DFT results

AM05 predicts that Cd5Sn3 in P4/mmm has a theoretical band gap of 0.00 eV.